Computed values

According to r²SCAN+rVV10, Sc$_2$NCl$_2$ in P-3m1, no. 164 has a theoretical density of 3.41 g/cc, an energy above the convex hull of competing phases of -43 meV/atom, an E$_{coh}$ of 5.51 eV/atom and a DOS at the Fermi level of 0.28 per eV per atom.
At the r²SCAN+rVV10 level, ordered Cs$_{0.5}$K$_{0.5}$InF$_3$ in Cm, no. 8 shows a theoretical density of 4.44 g/cc, an energy above the convex hull of competing phases of 54 meV/atom and an E$_{coh}$ of 4.00 eV/atom.
According to r²SCAN+rVV10, Li$_3$IrPd$_4$Cd$_4$In$_4$ in P-43m, no. 215 has a theoretical density of 9.52 g/cc, an energy above the convex hull of competing phases of 18 meV/atom, an E$_{coh}$ of 3.33 eV/atom and a DOS at the Fermi level of 0.34 per eV per atom.
At the r²SCAN+D4 level, NiTeSe in Pmn2$_1$, no. 31 shows a theoretical density of 7.09 g/cc, an energy above the convex hull of competing phases of 49 meV/atom and a DOS at the Fermi level of 0.10 per eV per atom. Experimentally, NiTeSe (kitkaite, P-3m1) has a density of 7.19 g/cm³ (from lattice constants, X-ray).
At the r²SCAN+rVV10 level, Tm(HCO$_2$)$_3$ in R3m, no. 160 shows a theoretical density of 4.31 g/cc and an energy above the convex hull of competing phases of 120 meV/atom.
According to r²SCAN+rVV10, AcVO4 in Pnma has a theoretical density of 6.72 g/cc, an energy above the convex hull of competing phases of -246 meV/atom and an E$_{coh}$ of 6.68 eV/atom.
At the r²SCAN level, Rb$_6$W$_2$O$_9$ in I4/m, no. 87 shows a theoretical density of 4.56 g/cc, an energy above the convex hull of competing phases of 56 meV/atom and an E$_{coh}$ of 4.85 eV/atom.
According to r²SCAN, TlScHf$_2$S$_6$ in P-31m, no. 162 has a theoretical density of 4.82 g/cc, an energy above the convex hull of competing phases of -5 meV/atom and an E$_{coh}$ of 5.39 eV/atom.
At the r²SCAN level, Nb2Al2GeSi in Pmma shows a theoretical density of 5.92 g/cc, an energy above the convex hull of competing phases of 74 meV/atom, an E$_{coh}$ of 5.18 eV/atom and a DOS at the Fermi level of 0.24 per eV per atom.
At the r²SCAN+rVV10 level, CuCrP$_2$Se$_6$ in C2, no. 5 shows a theoretical density of 4.88 g/cc, an energy above the convex hull of competing phases of -19 meV/atom and an E$_{coh}$ of 3.45 eV/atom.
At the r²SCAN level, Hf4O2N3 in R-3m shows a theoretical density of 12.18 g/cc, an energy above the convex hull of competing phases of 155 meV/atom, an E$_{coh}$ of 7.45 eV/atom and a DOS at the Fermi level of 0.29 per eV per atom.
According to r²SCAN+rVV10, CaMgCdTe3 in Cc has a theoretical density of 4.19 g/cc, an energy above the convex hull of competing phases of 119 meV/atom and an E$_{coh}$ of 3.18 eV/atom.
At the r²SCAN level, LiTiTa$_3$N$_5$ in C2, no. 5 shows a theoretical density of 11.10 g/cc, an energy above the convex hull of competing phases of 46 meV/atom, an E$_{coh}$ of 6.87 eV/atom and a DOS at the Fermi level of 0.06 per eV per atom.
According to r²SCAN, CaZr$_2$N$_3$ in P-3m1, no. 164 has a theoretical density of 5.71 g/cc, an energy above the convex hull of competing phases of -7 meV/atom, an E$_{coh}$ of 6.47 eV/atom and a DOS at the Fermi level of 0.19 per eV per atom.
At the r²SCAN+D4 level, B$_2$TeO$_6$ in P2$_1$/c, no. 14 shows a theoretical density of 4.25 g/cc and an energy above the convex hull of competing phases of 24 meV/atom.
According to r²SCAN+rVV10, RbNbSe$_2$ in P2$_1$/m, no. 11 has a theoretical density of 5.75 g/cc, an energy above the convex hull of competing phases of 95 meV/atom, an E$_{coh}$ of 4.36 eV/atom and a DOS at the Fermi level of 0.31 per eV per atom.
According to r²SCAN+rVV10, pseudobrookite-type Sc$_2$TiO$_5$ has a theoretical density of 3.64 g/cc, an energy above the convex hull of competing phases of 13 meV/atom and an E$_{coh}$ of 7.15 eV/atom.
At the r²SCAN level, VAsO$_4$ in P2$_1$3, no. 198 shows a theoretical density of 3.58 g/cc, an energy above the convex hull of competing phases of -2 meV/atom and an E$_{coh}$ of 5.13 eV/atom.
According to r²SCAN, Y$_2$BiO$_2$ in P-3m1, no. 164 has a theoretical density of 7.13 g/cc, an energy above the convex hull of competing phases of 108 meV/atom, an E$_{coh}$ of 6.08 eV/atom and a DOS at the Fermi level of 0.25 per eV per atom.
At the r²SCAN level, Sr$_6$Mg$_{13}$Sb$_{13}$ in P-3, no. 147 shows a theoretical density of 4.09 g/cc, an energy above the convex hull of competing phases of 30 meV/atom, an E$_{coh}$ of 2.95 eV/atom and a DOS at the Fermi level of 0.21 per eV per atom.
At the r²SCAN level, ScFeOs2Al2 in P-3m1 shows a theoretical density of 10.30 g/cc, an energy above the convex hull of competing phases of 144 meV/atom, an E$_{coh}$ of 5.71 eV/atom and a DOS at the Fermi level of 0.28 per eV per atom.
At the r²SCAN level, BaZr$_4$NbRu$_2$Bi in P4/nmm, no. 129 shows a theoretical density of 7.79 g/cc, an energy above the convex hull of competing phases of 103 meV/atom, an E$_{coh}$ of 5.61 eV/atom and a DOS at the Fermi level of 0.63 per eV per atom.
According to r²SCAN, Cu$_2$Ta$_4$O$_{11}$ in C2/c, no. 15 has a theoretical density of 8.18 g/cc, an energy above the convex hull of competing phases of 34 meV/atom and an E$_{coh}$ of 6.77 eV/atom.
At the GGA-PBEsol level, Ti$_2$IrIn in P4/nmm, no. 129 shows a theoretical density of 9.91 g/cc, an energy above the convex hull of competing phases of 82 meV/atom and a DOS at the Fermi level of 0.72 per eV per atom.
According to r²SCAN+rVV10, Bi2V2WMoO14 in P-1 has a theoretical density of 6.67 g/cc, an energy above the convex hull of competing phases of 67 meV/atom and an E$_{coh}$ of 5.58 eV/atom.
At the r²SCAN+U level, BaNiP$_2$O$_7$ in P-1, no. 2 shows a theoretical density of 4.30 g/cc and an energy above the convex hull of competing phases of -4 meV/atom.
At the r²SCAN level, full-Heusler Co$_2$MnAl shows a theoretical density of 7.31 g/cc, an energy above the convex hull of competing phases of 8 meV/atom, an E$_{coh}$ of 4.42 eV/atom and a DOS at the Fermi level of 0.41 per eV per atom.
According to r²SCAN+rVV10, Th2O2TeS in P4/nmm has a theoretical density of 8.87 g/cc, an energy above the convex hull of competing phases of 6 meV/atom and an E$_{coh}$ of 7.16 eV/atom.
According to r²SCAN, Fe$_5$Al$_8$ in R-3m, no. 166 has a theoretical density of 4.91 g/cc, an energy above the convex hull of competing phases of 53 meV/atom, an E$_{coh}$ of 4.20 eV/atom and a DOS at the Fermi level of 0.28 per eV per atom.
According to r²SCAN, RhPd$_3$Si$_2$ in Pmc2$_1$, no. 26 has a theoretical density of 9.48 g/cc, an energy above the convex hull of competing phases of -15 meV/atom, an E$_{coh}$ of 5.25 eV/atom and a DOS at the Fermi level of 0.26 per eV per atom.
According to r²SCAN, Mg$_2$Pt$_{13}$Ag$_5$ in C2/m, no. 12 has a theoretical density of 16.57 g/cc, an energy above the convex hull of competing phases of 48 meV/atom, an E$_{coh}$ of 4.82 eV/atom and a DOS at the Fermi level of 0.69 per eV per atom.
At the r²SCAN level, wurtzite-derived Zn$_2$SbN$_3$ in Cmc2$_1$, no. 36 shows a theoretical density of 6.32 g/cc, an energy above the convex hull of competing phases of 64 meV/atom and an E$_{coh}$ of 3.29 eV/atom.